DFT results

| Compound | Space group | Case | Theory | Result |
|---|---|---|---|---|
| Y$_4$OTe$_5$ | C2/m | - | HSE06 | calculated smallest direct gap 0.340 eV |
| Na$_3$Ba$_3$As$_2$Bi | P-62m | P = 3 GPa | PBEsol | calculated band gap 0.6 eV |
| IrGeTe$_4$ | P2/m | - | rVV10 | calculated band gap 0.0 eV |
| Rh10SiGe5 | Pm | - | HSE06 | density of states within about 0.4 eV of the Fermi level 0.377 states/eV per atom |
| RuNb$_3$C$_2$N$_2$ | P3m1 | - | PBEsol | volume 11 Å³/atom |
| AgGaS$_2$ | P3m1 | ε = +3% along [11-20], all other strain components zero | r²SCAN | hole mass (harmonic mean over directions) 0.590 m_e; energy relative to the unstrained cell 4.936 meV/atom; uniaxial stress, positive in tension 2.446 GPa |
| NaAg$_3$HfTe$_4$ | P-43m | - | sX-LDA | calculated smallest direct gap 2.645 eV |
| Ta4InSnC2 | P-6m2 | - | r2SCAN+SOC | formation energy -0.4 eV/atom |